First-principles data

At the r2SCAN+rVV10 level, Cl₆InRh (C2, #5) shows a calculated monolayer energy gap of 2.47 eV and a calculated minimum direct band gap of the monolayer of 2.47 eV.
At the r2SCAN+rVV10 level, S₂Sn (R3̄m, #166) shows a calculated monolayer energy gap of 1.95 eV, a calculated minimum direct band gap of the monolayer of 2.21 eV and a calculated single-layer band gap including spin-orbit interaction of 1.95 eV.
At the DFT-HSE06 level, LuScS2Cl2 (Pmm2) shows a calculated monolayer energy gap of 3.28 eV.
According to r2SCAN+rVV10, AsO₄P (Pnma, #62) has a calculated monolayer energy gap of 5.02 eV.
At the r2SCAN+rVV10 level, CeCl₂GeLa (P3m1, #156) shows a calculated monolayer energy gap of 0.35 eV and a calculated minimum direct band gap of the monolayer of 0.35 eV.
At the r2SCAN+rVV10 level, AgBaISe (R3̄m, #166) shows a calculated monolayer energy gap of 1.97 eV and a calculated single-layer band gap including spin-orbit interaction of 1.87 eV.
At the DFT-HSE06 level, AuClO₃Se (P1̄, #2) shows a calculated monolayer energy gap of 2.93 eV.
At the r2SCAN+rVV10 level, PdSe₄Ti (P2/m, #10) shows a calculated monolayer energy gap of 0.00 eV.
At the DFT-HSE06 level, Sc2CCl2 (P-3m1) shows a calculated monolayer energy gap of 1.70 eV.
At the DFT-HSE06 level, AlCrSe₃ (Cmc2₁, #36) shows a calculated monolayer energy gap of 1.42 eV.
According to DFT-HSE06, CaPb3Br8 (R-3m) has a calculated monolayer energy gap of 3.95 eV.
According to DFT-HSE06, S₂Ti (P3̄m1, #164) has a calculated monolayer energy gap of 0.79 eV.
According to DFT-HSE06, AlS (R3̄m, #166) has a calculated monolayer energy gap of 2.88 eV.
According to DFT-HSE06, InSSb (C2/m, #12) has a calculated monolayer energy gap of 2.51 eV.
According to r2SCAN+U+rVV10, Br₄INi (C2/c, #15) has a calculated monolayer energy gap of 0.00 eV and a calculated monolayer band gap in one spin channel of 1.82 eV.
At the DFT-HSE06 level, CaO₄Sb₂ (C2/m, #12) shows a calculated monolayer energy gap of 4.15 eV.
At the r2SCAN+rVV10 level, Ba4Sr5Au2 (P2/m) shows a calculated monolayer energy gap of 0.00 eV.
According to DFT-HSE06, AlInS₂Se (Cmc2₁, #36) has a calculated monolayer energy gap of 3.05 eV.
According to r2SCAN+rVV10, C₂₀H₁₆N₄O₁₆Yb₂ (P1̄, #2) has a calculated monolayer energy gap of 0.80 eV, a calculated minimum direct band gap of the monolayer of 0.81 eV and a calculated single-layer band gap including spin-orbit interaction of 0.83 eV.
According to r2SCAN+rVV10, Cl₆Na₂Pd (R3̄, #148) has a calculated monolayer energy gap of 2.12 eV.
At the DFT-HSE06 level, CaP₂Pb₂ (P6₃/mmc, #194) shows a calculated monolayer energy gap of 1.61 eV.
According to DFT-HSE06, AtInO (Pmmn, #59) has a calculated monolayer energy gap of 1.48 eV.
According to DFT-HSE06, CH₃KO₄S (P2₁/c, #14) has a calculated monolayer energy gap of 6.27 eV.
According to DFT-HSE06, O₃PdSe (P2₁/m, #11) has a calculated monolayer energy gap of 2.96 eV.